Relaxed structures from a DFT study of C on Si's site near the interface of nitrided SiO2 on the polar faces of 4H-SiC

They can include metastable forms and reference structures, such as a clean host or a free molecule. Learned potentials proposed many of the starting structures, and made any amorphous part.

A periodic cell (C84H3N13O62Si121, charge +2), relaxed in HSE06:
283
Lattice="11.0972 0 0 -0.4268 11.089 0 -0.4669 -0.38 26.8402" pbc="T T T"
C 7.99 0.696 0.565
C 2.034 2.059 0.728
C 3.291 7.29 0.707
C 0.207 7.942 0.697
C 10.132 2.937 0.82
C 6.34 6.514 0.767
C 1.216 5.056 0.886
N 8.376 8.784 0.916
N 5.408 9.563 0.897
N 10.547 10.967 0.923
N 5.009 1.373 0.954
N 7.098 3.604 1
N 4.197 4.281 1.001
N 9.249 5.821 1.037
N 2.454 10.246 0.967
Si 9.732 1.131 1.323
Si 5.029 7.851 1.302
Si 1.994 8.547 1.346
Si 10.048 9.284 1.31
Si 7.106 10.004 1.273
Si 1.581 0.322 1.371
Si 6.685 1.898 1.369
Si 3.763 2.586 1.379
Si 0.768 3.328 1.438
Si 8.778 4.132 1.45
Si 2.949 5.514 1.439
Si 8.048 7.074 1.421
Si 4.142 10.755 1.382
Si 5.845 4.775 1.453
Si -0.159 6.246 1.483
C 9.686 1.129 3.231
C 4.996 7.77 3.22
C 1.994 8.493 3.247
C 10.128 9.235 3.228
C 7.131 10.025 3.206
C 1.581 0.375 3.266
C 6.714 1.851 3.263
C 3.716 2.588 3.279
C 0.749 3.33 3.31
C 8.833 4.084 3.32
C 5.859 4.826 3.323
C 2.885 5.562 3.312
C -0.118 6.284 3.337
C 7.98 7.054 3.299
C 4.145 10.729 3.272
Si 6.28 0.136 3.889
Si 3.29 0.865 3.898
Si 0.302 1.6 3.889
Si 8.41 2.348 3.897
Si 5.431 3.086 3.904
Si 2.457 3.827 3.918
Si 10.549 4.556 3.927
Si 7.56 5.326 3.931
Si 4.585 6.061 3.914
Si 1.593 6.783 3.914
Si 9.691 7.534 3.912
Si 6.7 8.295 3.871
Si 3.712 9.002 3.872
Si 0.724 9.735 3.877
Si 8.84 10.482 3.852
C 6.28 0.132 5.798
C 3.294 0.869 5.799
C 0.303 1.601 5.788
C 8.415 2.345 5.796
C 5.439 3.09 5.798
C 2.45 3.832 5.81
C 10.55 4.564 5.812
C 7.561 5.322 5.818
C 4.582 6.06 5.809
C 1.589 6.786 5.81
C 9.689 7.532 5.805
C 6.695 8.278 5.788
C 3.713 8.999 5.786
C 0.729 9.731 5.782
C 8.838 10.474 5.766
Si 1.584 0.364 6.388
Si 9.691 1.103 6.388
Si 6.711 1.854 6.413
Si 3.735 2.597 6.399
Si 0.737 3.331 6.396
Si 8.834 4.078 6.402
Si 5.856 4.82 6.417
Si 2.877 5.561 6.413
Si -0.127 6.298 6.402
Si 7.98 7.048 6.419
Si 4.994 7.781 6.42
Si 2.01 8.509 6.414
Si 10.119 9.253 6.403
Si 7.132 9.992 6.408
Si 4.145 10.724 6.409
C 1.588 0.36 8.282
C 9.692 1.096 8.279
C 6.711 1.856 8.315
C 3.744 2.604 8.286
C 0.735 3.333 8.293
C 8.829 4.082 8.285
C 5.852 4.82 8.315
C 2.878 5.563 8.308
C -0.133 6.301 8.291
C 7.984 7.044 8.327
C 4.99 7.776 8.326
C 2.005 8.508 8.325
C 10.123 9.254 8.309
C 7.134 9.987 8.318
C 4.144 10.722 8.321
Si 2.045 2.082 8.844
Si -0.116 -0.114 8.915
Si 7.989 0.623 8.93
Si 5.002 1.363 8.927
Si 10.091 2.829 8.853
Si 7.131 3.588 8.927
Si 4.15 4.329 8.933
Si 1.163 5.089 8.876
Si 9.266 5.798 8.922
Si 6.271 6.545 8.938
Si 0.293 8.013 8.93
Si 8.424 8.77 8.944
Si 5.427 9.492 8.947
Si 2.435 10.228 8.938
Si 3.283 7.283 8.957
C 2.064 2.092 10.71
C 10.087 2.821 10.716
C -0.103 -0.108 10.841
C 7.994 0.626 10.84
C 4.993 1.364 10.835
C 7.137 3.591 10.831
C 1.163 5.1 10.76
C 9.267 5.789 10.835
C 6.269 6.548 10.842
C 0.279 7.994 10.845
C 4.151 4.339 10.851
C 3.261 7.285 10.892
C 8.444 8.778 10.865
C 5.425 9.484 10.862
C 2.423 10.225 10.873
Si 0.731 3.315 11.106
Si 1.596 0.415 11.408
Si 9.712 1.129 11.423
Si 6.703 1.867 11.433
Si 3.718 2.613 11.433
Si 8.862 4.052 11.423
Si 7.986 7.04 11.42
Si 5.868 4.823 11.466
Si 2.846 5.542 11.478
Si -0.13 6.26 11.469
Si 4.979 7.755 11.49
Si 1.943 8.503 11.486
Si 10.168 9.26 11.478
Si 7.139 9.994 11.462
Si 4.146 10.725 11.45
C 0.767 3.357 12.844
C 1.684 0.811 13.301
C 9.746 1.146 13.338
C 6.685 1.868 13.309
C 7.978 7.047 13.287
C 3.698 2.648 13.352
C 8.9 4.025 13.35
C 5.903 4.832 13.386
C 2.831 5.505 13.42
C -0.142 6.216 13.443
C 4.924 7.731 13.414
C 1.795 8.519 13.429
C 7.168 9.989 13.359
C 4.137 10.701 13.355
C 10.313 9.257 13.454
Si 0.3 1.879 13.927
Si 8.401 2.336 13.925
Si 2.225 3.745 13.885
Si -0.4 4.374 13.898
Si 7.655 5.311 13.914
Si 9.647 7.511 13.95
Si 3.632 8.993 13.938
Si 6.285 0.145 13.96
Si 3.406 0.919 14.01
Si 5.453 3.131 14.003
Si 6.682 8.258 13.975
Si 8.877 10.526 13.998
Si 4.556 5.962 14.062
Si 1.544 6.653 14.102
C 0.578 9.122 14.135
C 0.72 3.32 15.169
O 7.935 5.419 15.527
H 6.686 8.231 15.454
N 0.657 9.204 15.485
O 3.65 0.98 15.624
O 8.408 2.174 15.557
N 9.421 7.749 15.64
O 3.482 8.921 15.556
O 8.576 10.733 15.609
N 6.309 0.409 15.694
O 4.543 5.666 15.692
N 5.385 3.105 15.753
N 1.644 6.733 15.868
Si 7.93 0.753 16.211
Si 2.135 8.368 16.239
Si 5.071 1.473 16.312
H 0.692 3.272 16.256
Si 8.95 6.284 16.434
Si 10.394 8.75 16.628
Si 5.02 4.498 16.748
O 10.344 5.43 16.659
Si 0.578 6.234 17.184
O -0.006 7.689 17.626
O 6.135 5.184 17.704
O 9.95 9.813 17.726
O 7.902 0.89 17.777
O 3.931 3.934 17.839
O 8.226 6.757 17.757
O 2.394 8.631 17.76
O 4.884 1.521 17.912
Si 6.877 6.346 18.549
O 1.129 5.68 18.606
O 5.973 7.677 18.688
Si 4.002 2.602 18.783
O 0.263 0.744 18.874
O 2.509 2.041 19
Si 10.05 10.51 19.201
Si 7.619 0.346 19.272
Si 2.403 8.927 19.346
O 5.992 10.343 19.281
O 2.061 10.498 19.446
Si 1.701 0.817 19.636
Si 5.505 8.845 19.716
O 8.55 10.692 19.674
O 7.443 5.8 19.942
O 3.906 8.754 19.864
Si 0.663 6.395 20.044
O 1.382 7.869 20.031
O 10.13 6.213 20.11
O 7.478 1.677 20.157
O 4.657 2.795 20.228
O -0.355 9.864 20.544
O 8.944 3.868 20.836
Si 8.809 5.493 20.764
O 6.14 8.489 21.14
O 1.378 0.93 21.223
Si 7.951 2.685 21.347
O 1.194 5.707 21.4
Si 5.154 2.612 21.76
O 6.579 3.37 21.884
Si 0.206 10.701 21.852
O 7.596 10.427 22.127
O 5.457 1.074 22.179
O 8.582 6.084 22.232
O 8.677 1.827 22.51
Si 6.599 9.216 22.494
O 10.508 0.006 22.794
O 4.016 3.129 22.76
O 1.277 9.934 22.789
Si 8.956 0.31 23.011
Si 1.303 5.788 23.013
O 5.342 9.824 23.292
O 7.359 8.149 23.384
O 1.857 4.369 23.506
Si 7.739 6.6 23.492
O 2.347 6.927 23.466
Si 5.291 0.246 23.563
O 6.405 5.708 23.689
O -0.085 6.107 23.76
O 3.729 0.227 23.875
Si 3.199 3.669 24.035
Si 2.042 10.369 24.162
O 8.584 -0.011 24.565
O 4.592 7.325 24.698
O 6.131 0.885 24.81
O 4.198 4.693 24.784
Si 5.297 5.87 24.842
O 8.649 6.557 24.805
Si 2.998 7.535 24.804
O 2.565 9.066 24.93
O 1.514 0.147 25.125
O 2.65 2.552 25.069
Si 10.126 6.051 25.112
O -0.043 2.176 25.23
O 8.285 2.348 25.367
Si 7.598 0.86 25.528
O 9.964 4.475 25.492
Si 1.434 1.665 25.686
Si 9.739 2.912 25.839
O 2.546 6.725 26.145
O -0.293 7.135 26.148
O 6.112 5.873 26.23
H 0.787 4.683 26.637

A periodic cell (C167H6N26O124Si243, charge +2), relaxed in HSE06:
566
Lattice="10.6704 11.089 0 -11.524 11.089 0 -0.4669 -0.38 26.8402" pbc="T T T"
C -3.536 11.788 0.566
C 7.564 11.787 0.561
C 3.291 7.292 0.709
C 0.207 7.944 0.697
C -9.489 13.15 0.73
C 1.605 13.149 0.73
C 2.863 18.38 0.706
C -0.221 19.033 0.695
C -0.965 2.938 0.821
C -4.758 6.517 0.766
C -1.394 14.028 0.82
C -5.186 17.605 0.769
C 1.217 5.058 0.887
N -2.722 8.786 0.915
N 8.375 8.785 0.915
N -5.69 9.566 0.897
N 5.407 9.565 0.897
N -0.552 10.969 0.923
N 10.547 10.969 0.923
C 0.788 16.147 0.885
N -1.848 5.823 1.034
N -8.644 10.248 0.967
N 2.451 10.248 0.966
N -6.515 12.465 0.954
N 4.581 12.464 0.951
N -4.428 14.695 1
N 6.671 14.696 0.996
N -7.328 15.372 1.002
N 3.769 15.372 0.999
N -2.276 16.912 1.036
Si -6.069 7.854 1.303
Si 5.028 7.853 1.305
Si 1.993 8.549 1.349
Si -1.05 9.286 1.313
Si -3.993 10.006 1.277
Si 7.105 10.006 1.275
Si -1.794 12.222 1.326
Si 9.305 12.221 1.326
Si 1.566 19.638 1.347
Si -1.476 20.375 1.314
Si 0.768 3.33 1.442
Si 2.948 5.516 1.444
Si -3.05 7.076 1.421
Si -6.956 10.757 1.386
Si 4.141 10.757 1.384
Si -9.944 11.413 1.376
Si 1.151 11.412 1.375
Si -4.841 12.99 1.373
Si 6.258 12.989 1.367
Si -7.762 13.677 1.385
Si 3.335 13.677 1.381
Si 0.339 14.42 1.441
Si 2.52 16.606 1.441
Si -3.477 18.165 1.423
Si -2.32 4.135 1.451
Si -0.16 6.248 1.485
Si -2.748 15.224 1.453
Si -5.68 15.866 1.457
Si 5.418 15.866 1.452
Si -0.587 17.338 1.484
C -6.103 7.773 3.218
C 4.993 7.772 3.219
C 1.992 8.496 3.246
C -0.971 9.238 3.227
C -3.967 10.029 3.205
C 7.129 10.028 3.204
C -1.84 12.222 3.231
C 9.258 12.221 3.23
C 1.566 19.585 3.245
C -1.398 20.326 3.227
C 0.748 3.332 3.31
C -2.265 4.086 3.318
C 2.883 5.564 3.313
C -0.119 6.286 3.337
C -3.119 7.057 3.296
C -6.954 10.733 3.272
C 4.142 10.732 3.27
C -9.944 11.467 3.267
C 1.152 11.468 3.266
C -4.812 12.944 3.264
C 6.285 12.943 3.258
C -7.81 13.679 3.28
C 3.287 13.68 3.276
C 0.32 14.422 3.309
C -2.693 15.176 3.32
C -5.668 15.917 3.323
C 5.431 15.918 3.319
C 2.456 16.654 3.31
C -0.547 17.377 3.336
C -3.547 18.146 3.299
Si 0.301 1.603 3.895
Si 2.455 3.829 3.925
Si -0.549 4.558 3.931
Si -3.539 5.329 3.932
Si 4.583 6.063 3.919
Si 1.591 6.785 3.918
Si -1.408 7.537 3.914
Si -4.398 8.298 3.872
Si 6.697 8.298 3.873
Si -7.388 9.005 3.875
Si 3.709 9.005 3.874
Si 0.722 9.738 3.88
Si -2.259 10.486 3.855
Si 8.838 10.485 3.856
Si -5.246 11.228 3.893
Si 5.85 11.228 3.889
Si -8.236 11.958 3.905
Si 2.86 11.958 3.9
Si -0.127 12.693 3.892
Si -3.116 13.441 3.901
Si 7.981 13.44 3.899
Si -6.096 14.178 3.912
Si 5.002 14.178 3.904
Si 2.027 14.919 3.919
Si -0.977 15.651 3.931
Si -3.967 16.418 3.934
Si 4.157 17.153 3.915
Si 1.164 17.876 3.917
Si -1.835 18.627 3.916
Si 0.295 20.827 3.883
C 0.3 1.604 5.788
C 2.448 3.834 5.811
C -0.548 4.565 5.812
C -3.538 5.326 5.814
C 4.579 6.063 5.808
C 1.588 6.789 5.809
C -1.409 7.536 5.803
C -4.401 8.283 5.783
C 6.691 8.282 5.784
C -7.386 9.003 5.785
C 3.71 9.003 5.784
C 0.727 9.735 5.781
C -2.26 10.479 5.764
C 8.834 10.478 5.764
C -5.246 11.225 5.797
C 5.848 11.226 5.792
C -8.233 11.961 5.8
C 2.863 11.962 5.796
C -0.127 12.697 5.787
C -3.111 13.44 5.796
C 7.985 13.437 5.793
C -6.09 14.181 5.802
C 5.009 14.183 5.794
C 2.021 14.925 5.805
C -0.977 15.66 5.812
C -3.968 16.414 5.816
C 4.154 17.153 5.804
C 1.16 17.881 5.809
C -1.839 18.626 5.804
C 0.299 20.824 5.782
Si 0.737 3.331 6.409
Si -2.264 4.081 6.405
Si 2.876 5.562 6.42
Si -0.128 6.3 6.407
Si -3.117 7.051 6.42
Si -6.102 7.786 6.42
Si 4.992 7.783 6.423
Si 2.008 8.511 6.418
Si -0.979 9.256 6.406
Si -3.966 9.997 6.411
Si 7.128 9.997 6.408
Si -6.954 10.727 6.417
Si 4.141 10.728 6.41
Si -9.942 11.456 6.4
Si 1.154 11.458 6.391
Si -1.835 12.198 6.392
Si 9.263 12.195 6.394
Si -4.816 12.947 6.42
Si 6.281 12.947 6.415
Si -7.795 13.687 6.414
Si 3.305 13.691 6.401
Si 0.307 14.427 6.4
Si -2.692 15.173 6.408
Si -5.672 15.911 6.425
Si 5.427 15.913 6.418
Si 2.449 16.654 6.413
Si -0.556 17.395 6.41
Si -3.547 18.139 6.422
Si 1.581 19.603 6.423
Si -1.407 20.347 6.413
C -1.408 1.1 8.276
C 0.737 3.331 8.295
C -2.27 4.085 8.281
C -5.246 4.823 8.31
C 2.877 5.564 8.306
C -0.133 6.302 8.287
C -3.111 7.047 8.322
C -6.102 7.78 8.315
C 4.985 7.777 8.323
C -9.091 8.512 8.325
C 2.003 8.511 8.323
C -0.974 9.258 8.307
C -3.961 9.992 8.314
C 7.123 9.993 8.307
C -6.952 10.725 8.319
C 4.136 10.726 8.316
C -9.938 11.45 8.283
C 1.157 11.455 8.28
C -1.833 12.193 8.278
C 6.278 12.949 8.309
C -4.815 12.951 8.315
C -7.788 13.691 8.296
C 3.313 13.697 8.283
C 0.306 14.432 8.29
C -2.697 15.179 8.286
C -5.677 15.911 8.318
C 2.451 16.655 8.299
C -0.562 17.401 8.293
C -3.547 18.135 8.319
C -1.407 20.349 8.31
Si 1.613 13.179 8.846
Si -1.005 2.832 8.86
Si -3.966 3.59 8.928
Si 1.163 5.088 8.884
Si -1.829 5.798 8.923
Si -4.823 6.548 8.937
Si 6.268 6.547 8.945
Si 0.291 8.013 8.932
Si -2.673 8.773 8.945
Si -5.669 9.495 8.949
Si 5.418 9.495 8.944
Si 2.428 10.232 8.94
Si -11.638 10.982 8.932
Si -0.546 10.98 8.918
Si -3.536 11.718 8.933
Si 7.559 11.715 8.93
Si -6.524 12.454 8.938
Si 4.571 12.455 8.928
Si -9.485 13.162 8.883
Si -1.434 13.927 8.857
Si -4.394 14.682 8.934
Si -7.379 15.414 8.947
Si 3.721 15.423 8.935
Si 0.736 16.191 8.88
Si -2.259 16.897 8.931
Si -0.135 19.115 8.948
Si -3.113 19.862 8.938
Si -7.807 7.284 8.952
Si 3.279 7.281 8.961
Si -8.663 10.235 8.953
C -1.013 2.826 10.711
C 1.164 5.094 10.75
C -9.472 13.149 10.745
C 1.629 13.191 10.707
C -1.436 13.922 10.716
C -3.963 3.593 10.826
C -1.826 5.788 10.829
C -4.817 6.547 10.835
C 6.263 6.549 10.845
C 0.276 7.993 10.844
C 8.409 8.781 10.835
C -11.629 10.99 10.839
C -0.534 10.987 10.839
C -3.527 11.722 10.837
C 7.557 11.719 10.831
C -6.524 12.455 10.836
C 4.557 12.456 10.832
C -4.384 14.688 10.833
C 3.724 15.43 10.847
C 0.737 16.208 10.757
C -2.256 16.894 10.837
C -7.811 7.276 10.862
C 3.254 7.281 10.891
C -2.649 8.78 10.86
C -5.661 9.485 10.856
C 5.401 9.486 10.851
C -8.662 10.228 10.867
C 2.409 10.23 10.871
C -7.378 15.418 10.859
C -0.147 19.112 10.86
Si 0.733 3.317 11.134
Si 0.303 14.425 11.108
Si -1.389 1.136 11.43
Si -2.234 4.05 11.425
Si -3.102 7.039 11.417
Si 4.13 10.729 11.449
Si 1.161 11.516 11.411
Si -1.813 12.231 11.425
Si -4.82 12.963 11.437
Si 6.271 12.959 11.432
Si 3.286 13.709 11.433
Si -2.661 15.159 11.431
Si -3.545 18.142 11.434
Si -5.228 4.825 11.464
Si 2.839 5.532 11.482
Si -0.124 6.248 11.471
Si -6.103 7.755 11.49
Si 4.969 7.754 11.491
Si -9.109 8.5 11.483
Si 1.939 8.501 11.486
Si -0.928 9.262 11.477
Si -3.952 9.998 11.461
Si 7.112 9.999 11.451
Si -6.943 10.725 11.46
Si -9.927 11.479 11.498
Si -7.817 13.685 11.457
Si -5.662 15.912 11.477
Si 2.424 16.643 11.484
Si -0.555 17.381 11.483
Si -1.41 20.373 11.472
C 0.339 14.484 12.843
C 0.733 3.303 12.86
C -1.374 1.159 13.331
C -2.203 4.03 13.346
C -3.099 7.046 13.28
C 7.088 10.006 13.339
C 1.239 11.922 13.297
C -1.776 12.254 13.336
C -4.829 12.971 13.308
C 6.244 12.964 13.305
C 3.258 13.745 13.349
C -3.548 18.154 13.3
C -5.194 4.835 13.381
C 2.822 5.483 13.42
C -0.141 6.201 13.444
C -6.114 7.728 13.413
C 4.907 7.728 13.411
C -9.125 8.49 13.367
C 1.79 8.513 13.43
C -3.91 9.998 13.354
C -6.929 10.706 13.351
C 4.101 10.709 13.352
C -7.83 13.695 13.369
C -2.617 15.139 13.354
C -5.621 15.921 13.394
C 2.405 16.615 13.424
C -0.559 17.36 13.437
C -1.419 20.405 13.382
C -0.779 9.262 13.451
C -9.92 11.496 13.488
Si 0.361 1.814 13.885
Si -2.695 2.34 13.918
Si 2.206 3.705 13.879
Si -0.385 4.332 13.888
Si -3.436 5.311 13.908
Si -1.432 7.499 13.943
Si -7.407 8.985 13.929
Si 3.621 8.992 13.934
Si 8.79 10.549 13.944
Si -5.233 11.244 13.949
Si -0.131 13.006 13.923
Si -3.122 13.448 13.925
Si 1.798 14.87 13.882
Si -0.819 15.52 13.899
Si -3.866 16.425 13.923
Si -4.384 8.26 13.969
Si 6.665 8.267 13.968
Si -2.209 10.54 13.991
Si 5.818 11.245 13.95
Si -8.171 11.968 14.003
Si 2.954 12.019 14.008
Si -6.1 14.214 13.993
Si 5.02 14.225 13.995
Si -1.867 18.687 13.958
Si -6.536 5.975 14.055
Si 4.544 5.951 14.058
Si 1.542 6.631 14.099
C 0.579 9.121 14.129
Si -10.38 9.742 14.065
Si 1.14 17.843 14.086
C 0.73 3.277 15.177
C 0.295 14.44 15.164
H -4.371 8.241 15.447
H 6.67 8.256 15.448
O -3.171 5.425 15.525
O -7.611 8.942 15.548
N 0.657 9.206 15.484
O -3.555 16.544 15.53
O -2.725 2.187 15.554
N -1.666 7.742 15.635
O 3.477 8.921 15.554
O -2.501 10.743 15.606
O 8.524 10.738 15.574
O -7.859 12.051 15.622
O 3.194 12.082 15.625
O -3.104 13.272 15.56
O 4.537 5.663 15.694
N -5.195 11.5 15.687
N 5.85 11.507 15.688
N -6.135 14.19 15.75
N 4.939 14.201 15.749
O 4.129 16.768 15.689
N -2.029 18.877 15.666
N 0.308 20.516 15.805
N 1.639 6.73 15.87
N 1.21 17.892 15.859
Si 2.127 8.366 16.229
Si -3.584 11.848 16.202
Si 7.479 11.846 16.191
H 0.714 3.244 16.264
Si -8.967 8.447 16.29
Si -6.45 12.552 16.293
Si 4.622 12.571 16.303
H 0.267 14.395 16.25
Si -2.151 6.284 16.43
Si -2.525 17.414 16.427
Si -0.7 8.746 16.623
O -0.766 5.427 16.682
Si -6.502 15.578 16.739
Si 4.585 15.597 16.739
O -1.148 16.54 16.664
Si -1.047 19.873 16.693
Si 0.573 6.23 17.18
Si 0.188 17.356 17.177
O -0.005 7.688 17.63
O -4.968 5.178 17.709
O -2.886 6.771 17.747
O -1.153 9.8 17.731
O -5.391 16.273 17.698
O -0.405 18.776 17.711
O -8.522 8.446 17.816
O 2.379 8.65 17.752
O -3.603 11.966 17.774
O 7.463 11.974 17.764
O -7.587 15.011 17.84
O 3.496 15.035 17.837
O -3.279 17.841 17.755
O -1.739 20.8 17.816
O -6.607 12.603 17.903
O 4.441 12.618 17.908
Si -4.23 6.349 18.54
Si -4.629 17.431 18.528
O 1.129 5.682 18.607
O 0.725 16.75 18.601
O -5.142 7.672 18.7
O 5.994 7.677 18.682
O 0.286 0.668 18.823
Si -7.514 13.665 18.761
Si 3.565 13.703 18.774
O -0.158 11.821 18.87
O -8.998 13.074 18.964
O 2.073 13.137 18.999
Si -1.047 10.502 19.199
Si 10.019 10.487 19.213
Si 2.412 8.931 19.336
O -5.095 10.334 19.296
O 6.023 10.343 19.293
Si -3.899 11.43 19.265
Si 7.19 11.475 19.268
Si -8.644 8.859 19.359
O -9.028 10.426 19.386
O 2.074 10.502 19.466
Si -9.803 11.836 19.577
Si 1.276 11.907 19.632
Si -5.578 8.837 19.743
Si 5.523 8.844 19.704
O -2.539 10.697 19.688
O 3.921 8.757 19.84
O 8.572 10.842 19.758
O -3.654 5.808 19.935
O -4.078 16.884 19.932
Si 0.667 6.401 20.037
O 1.396 7.872 20.032
O -7.165 8.762 19.983
Si 0.251 17.462 20.029
O -0.965 6.221 20.115
O 6.983 12.818 20.133
O -1.382 17.286 20.117
O 0.987 18.927 20.076
O -4.047 12.759 20.155
O -6.882 13.865 20.222
O 4.21 13.895 20.227
O -0.352 9.861 20.548
O -0.805 20.922 20.556
O -2.167 3.881 20.848
Si -2.292 5.507 20.759
O -2.584 14.951 20.836
Si -2.712 16.579 20.751
O -4.887 8.471 21.143
O 6.133 8.481 21.141
O -10.117 11.971 21.171
O 0.948 12.025 21.221
Si -3.177 2.701 21.335
Si -3.578 13.771 21.341
O 1.195 5.712 21.398
O 0.764 16.757 21.397
Si -6.379 13.691 21.747
Si -10.894 10.691 21.831
Si 0.209 10.705 21.848
Si 4.711 13.708 21.754
O -4.954 14.45 21.876
O 6.13 14.477 21.894
O -3.487 10.43 22.144
O 7.603 10.406 22.139
O -2.521 6.107 22.227
O -6.073 12.156 22.176
O 5.022 12.171 22.175
O -2.951 17.166 22.224
O -2.456 1.823 22.489
Si -4.478 9.213 22.501
Si 6.592 9.206 22.494
O -2.85 12.921 22.513
O -0.582 0.048 22.772
O -9.839 9.93 22.797
O 1.281 9.94 22.789
O -1.007 11.105 22.799
O -7.51 14.212 22.756
O 3.57 14.214 22.759
Si 1.302 5.789 23.009
Si -2.558 11.409 23.018
Si 8.531 11.405 22.994
Si 0.867 16.868 23.003
O -5.754 9.815 23.276
O 5.337 9.827 23.287
O 7.337 8.133 23.39
O -3.73 8.159 23.42
O 1.855 4.37 23.502
Si -3.358 6.606 23.496
O 2.344 6.927 23.467
O 1.417 15.456 23.527
Si -3.79 17.676 23.485
O 1.913 18.006 23.46
Si -6.234 11.324 23.555
Si 4.866 11.34 23.557
O -4.694 5.716 23.686
O -5.121 16.779 23.691
O -0.085 6.107 23.759
O -0.518 17.197 23.755
O -7.795 11.3 23.876
O 3.305 11.321 23.881
Si 3.196 3.665 24.029
Si 2.764 14.756 24.039
Si -9.064 10.363 24.16
Si 2.044 10.373 24.162
O -2.925 11.088 24.575
O 8.171 11.092 24.556
O -6.515 7.323 24.692
O 4.591 7.319 24.691
O 4.193 4.689 24.783
Si -5.804 5.873 24.839
Si 5.294 5.864 24.841
O -2.449 6.541 24.809
Si -8.11 7.527 24.799
Si 2.998 7.534 24.804
O -5.389 11.959 24.803
O 5.712 11.974 24.803
O 3.774 15.778 24.78
O -2.88 17.638 24.799
O -8.546 9.057 24.929
O 2.569 9.067 24.927
Si -0.968 6.048 25.114
O -10.008 11.234 25.131
O 1.088 11.235 25.127
O -8.877 13.637 25.064
O 2.223 13.638 25.076
Si -1.4 17.139 25.108
O -0.043 2.173 25.232
O -0.474 13.263 25.232
O -2.81 2.354 25.365
O -3.245 13.442 25.369
O -1.122 4.472 25.493
Si -3.926 11.95 25.53
Si 7.178 11.951 25.522
O -1.558 15.563 25.49
Si 1.435 1.662 25.689
Si 1.004 12.753 25.69
Si -1.356 2.911 25.843
Si -1.789 14.002 25.842
O 2.546 6.728 26.145
O -0.293 7.137 26.147
O 2.116 17.808 26.143
O -0.726 18.226 26.145
O -4.99 5.88 26.227
O -5.418 16.96 26.231
H 0.788 4.684 26.638
H 0.359 15.774 26.636
